Calculated properties

| Crystal | System | Method | Remark | Result |
|---|---|---|---|---|
| Mo(NH3)Cl5(ad) → Mo(NH2)Cl5(ad) + H(ad) on β-Mo2N(001) (Mo/N-terminated) | - | RPBE//rev-vdW-DF2 | the path may rise further; only an estimate, as no saddle converged | activation energy from the adsorbed reactant 0.84 eV |
| reaction Ru(dmpd)2* → Ru(CH3C(CH)CHC(CH2)CH3)(dmpd)* + H* on Ru(0001) precovered with 5.0 O per nm² | 1.59 nm² cell, dmpd: 2,4-dimethylpentadienyl | r2SCAN+rVV10//rev-vdW-DF2 | the same calculation in rev-vdW-DF2 missed its lab check on clean surfaces' barriers | activation energy from the adsorbed reactant 0.32 eV; coverage-induced shift of the transition-state energy from its clean-surface value, both relative to the gas phase 0.29 eV |
| the reaction SiH2* → SiH* + H* on Si-terminated tetragonal MoSi2(112) | - | r2SCAN+rVV10//rev-vdW-DF2 | the same calculation in rev-vdW-DF2 missed its lab check | activation energy from the adsorbed reactant 0.65 eV |
| reaction NiCp(NO)* → Ni(cyclo[CCHCHCHCH])(NO)* + H* on Si-terminated NiSi2(111) precovered with 5.2 I per nm² | 1.15 nm² cell | rev-vdW-DF2 | this method missed its lab check on clean surfaces' barriers; an adsorbed state may be short-lived | activation energy from the adsorbed reactant 1.30 eV |
| elementary step AlI2* → AlI* + I* on D0₂₃-type ZrAl3(110) with Al termination | - | optB88-vdW//rev-vdW-DF2 | the same calculation in rev-vdW-DF2 missed its lab check | activation energy from the adsorbed reactant 0.16 eV |
| dissociation of adsorbed SiBr3I into SiBr2I* and Br* on Si-terminated Mo5Si3(110) | - | r2SCAN+rVV10//rev-vdW-DF2 | the same calculation in rev-vdW-DF2 missed its lab check; DFT didn't follow the whole path | activation energy from the adsorbed reactant 0.18 eV; transition-state level on the energy profile, with the gas-phase reactant as zero -0.59 eV |
| reaction Ni(CH2CHCH2)(Cp)* → Ni(CH2CHCH2)* + (Cp)* on Ni/Si-terminated NiSi(111) precovered with 2.6 Si per nm² | 1.16 nm² cell | r2SCAN+rVV10//rev-vdW-DF2 | the same calculation in rev-vdW-DF2 missed its lab check on clean surfaces' barriers; DFT didn't follow the whole path | activation energy from the adsorbed reactant 1.10 eV |
| reaction TaHCp2* → TaH(Cp)* + (Cp)* on N-terminated ε-TaN(10-11) | - | r2SCAN+rVV10//rev-vdW-DF2 | the same calculation in rev-vdW-DF2 missed its lab check; an adsorbate's ring lies on the surface, and has nearly left its metal | activation energy from the adsorbed reactant 0.63 eV |
| the reaction CCHCH2O* → CH2CHC* + O* on Pt(111) | - | optB88-vdW//rev-vdW-DF2 | the same calculation in rev-vdW-DF2 missed its lab check | activation energy from the adsorbed reactant 1.08 eV |
| the reaction RuCl2* → RuCl* + Cl* on Al/Ru-terminated RuAl(110) | - | optB88-vdW//rev-vdW-DF2 | the same calculation in rev-vdW-DF2 missed its lab check; the barrier may be too low, as DFT didn't follow the whole path | activation energy from the adsorbed reactant 0.41 eV |
| reaction Cu(P(CH3)3)(acac)* → Cu(acac)* + P(CH3)3* on Al/Cu-terminated η2-CuAl(001) (axes b < c < a) | acac: acetylacetonate | RPBE//rev-vdW-DF2 | - | activation energy from the adsorbed reactant 0.85 eV; transition-state level on the energy profile, with the gas-phase reactant as zero -0.48 eV |
| reaction Al(CH3)3* → Al(CH3)2* + CH3* on Al-terminated γ-TiAl(110) precovered with 4.4 N(CH3)2 per nm² | 1.37 nm² cell | rev-vdW-DF2 | this method missed its lab check on clean surfaces' barriers; an adsorbed state may be short-lived; it may split as it lands; the saddle has no imaginary mode on a rigid slab; the layer rearranges into a higher form than its reference, and a lower one may exist | activation energy from the adsorbed reactant 1.42 eV |
| dissociation of adsorbed MoOCl3 into adsorbed MoOCl2 and Cl on Cl-precovered Mo(110) (8.0 Cl atoms per nm²) | 1.12 nm² cell | optB88-vdW//rev-vdW-DF2 | the same calculation in rev-vdW-DF2 missed its lab check on clean surfaces' barriers; the layer rearranges into a higher form than its reference, and a lower one may exist; the barrier may be too high, as the path starts above the reactants' lowest state | activation energy from the adsorbed reactant 0.98 eV |
| reaction Al(N(CH3)2)3* → Al(N(CH3)2)2* + N(CH3)2* on Al-terminated θ-CuAl2(001) precovered with 2.2 Me-amd per nm² | 1.83 nm² cell, Me-amd: N,N'-dimethylacetamidinate | RPBE//rev-vdW-DF2 | the layer rearranges into a higher form than its reference, and a lower one may exist; the layer has a lower arrangement that the search missed; the reactant is unbound in this method, so this means little | activation energy from the adsorbed reactant 1.24 eV |
| surface reaction N(CH3)2(a) → CH3NCH2(a) + H(a) on the Si termination of Mo3Si(110) in the presence of 11.8 preadsorbed Si atoms per nm² | 1.35 nm² cell | RPBE//rev-vdW-DF2 | the surface itself rearranges; the barrier may be too low, as DFT didn't follow the whole path | activation energy from the adsorbed reactant 1.63 eV; transition-state energy relative to the separately adsorbed products 1.25 eV |
| splitting of CCCHC(O)CO* into co-products CCCHCO* and CO* on the (100) face of rhodium | - | RPBE//rev-vdW-DF2 | - | activation energy from the adsorbed reactant 0.22 eV |
| Rh(CH2CHCH2)(CO)2* → Rh(CO)2* + CH2CHCH2* reaction on Si-precovered (12.6 Si/nm²), Si-terminated RhSi(011) of MnP type with axes b < a < c | 1.58 nm² cell | optB88-vdW//rev-vdW-DF2 | the same calculation in rev-vdW-DF2 missed its lab check on clean surfaces' barriers; an adsorbed state may be short-lived; the search may have missed a lower arrangement of the layer | activation energy from the adsorbed reactant 0.19 eV |
| reaction cyclo[C(C)CHCHCHCH]* → CHCHC(C)CHCH* on Si-terminated HfSi(210) (axes b < c < a) | - | RPBE//rev-vdW-DF2 | - | activation energy from the adsorbed reactant 1.65 eV |
| reaction Al(C2H5)2(Cp)* → Al(C2H5)(Cp)* + C2H5* on Al-terminated NiAl(100) | - | r2SCAN+rVV10//rev-vdW-DF2 | the same calculation in rev-vdW-DF2 missed its lab check; an adsorbate's ring lies on the surface, and has nearly left its metal | activation energy from the adsorbed reactant 0.44 eV |
| the reaction AlHF2* → AlF2* + H* on Al-terminated Ni2Al3(10-11) | - | RPBE//rev-vdW-DF2 | - | activation energy from the adsorbed reactant 0.37 eV; transition-state level on the energy profile, with the gas-phase reactant as zero -1.45 eV |
| reaction Co(acac)3* → Co(CH3C(O)CHC(CH2)O)(acac)2* + H* on Si-terminated CoSi2(111) precovered with 6.1 Co per nm² | 1.49 nm² cell, acac: acetylacetonate | optB88-vdW//rev-vdW-DF2 | the same calculation in rev-vdW-DF2 missed its lab check on clean surfaces' barriers; the barrier may be too high, as the path starts above the reactants' lowest state | activation energy from the adsorbed reactant 0.69 eV; transition-state level on the energy profile, with the gas-phase reactant as zero -1.69 eV; coverage-induced shift of the transition-state energy from its clean-surface value, both relative to the gas phase -1.66 eV |
| IrF6* → IrF5* + F* on Ir-precovered Al/Ir-terminated IrAl(110) (15.6 Ir/nm²) | 1.02 nm² cell | optB88-vdW//rev-vdW-DF2 | the same calculation in rev-vdW-DF2 missed its lab check on clean surfaces' barriers; DFT didn't follow the whole path | activation energy from the adsorbed reactant 0.59 eV; transition-state level on the energy profile, with the gas-phase reactant as zero -2.14 eV; coverage-induced shift of the transition-state energy from its clean-surface value, both relative to the gas phase 2.53 eV |
| elementary step SiH2CH3* → SiHCH3* + H* on the Si-terminated ZrSi2(021) surface, axes c < a < b | - | rev-vdW-DF2 | this method missed its lab check | activation energy from the adsorbed reactant 0.46 eV |
| SiI2CH3(a) → CH3(a) + SiI2(a), Ti5Si3(0001), Si/Ti termination | - | optB88-vdW//rev-vdW-DF2 | the same calculation in rev-vdW-DF2 missed its lab check; the program warned about an electronic state | activation energy from the adsorbed reactant 1.52 eV |